Computed values

orthorhombic erbium nickelate by PBE+U => formation energy -2.53 eV/atom
Ag2 La1 Sn2 (I4/mmm) by DFT (PBEsol) => formation energy -0.48 eV/atom
Cu2 Ge1 Se4 Sr1 (P3₂21) by MS2 (remark: doubtful: it includes the strain energy of another functional's geometry) => formation energy -0.69 eV/atom
Al6 O12 Te1 (R3̄) by MACE-MPA-0 (machine-learned potential) => formation energy -2.65 eV/atom
C11H24Cl6Tl2Te2 (P-1) by r2SCAN+D3(BJ)-ATM => formation energy -0.31 eV/atom
Cd1 Cu1 Se4 Ti1 (I4̄) by MACE-MPA-0 (machine-learned potential) (remark: doubtful: it relaxed to a cell whose proportions differ from the given one's by over 8%) => formation energy -0.54 eV/atom
dinickel boride (I4/mcm) by RPA@r2SCAN => formation energy -0.21 eV/atom [measured: formation enthalpy -63.8 kJ/mol (tetragonal, 298 K)]
Cu3 P1 S2 Te2 (Pc) by DFT (PBEsol) => formation energy -0.12 eV/atom
Ba2 Mn1 O4 (I4/mmm) by r2SCAN meta-GGA => formation energy -2.70 eV/atom
Mo2 Ni1 Ta1 (R3̄m) by PET-OMat-S (machine-learned potential) => formation energy 0.29 eV/atom
copper(II) oxide (P6₃mc) by DFT-LDA (remark: doubtful: it includes the strain energy of another functional's geometry) => formation energy -0.63 eV/atom [measured: CuO (monoclinic, C2/c): formation enthalpy -155 kJ/mol (298 K)]
La4PtPS2 (P2/m) by PET-OMat-S (machine-learned potential) => formation energy -1.74 eV/atom
ordered BaZn₀.₅Cd₀.₅ (Imm2) by DFT (PBEsol) => formation energy -0.18 eV/atom
Ag2 P2 Yb1 (P3̄m1) by r2SCAN meta-GGA => formation energy -0.51 eV/atom
O4 Sn2 Ti1 (P4₂/mbc) by DFT (PBEsol) => formation energy -2.10 eV/atom
Be1 Cd2 Se1 Te2 (Imm2) by r2SCAN meta-GGA => formation energy -0.56 eV/atom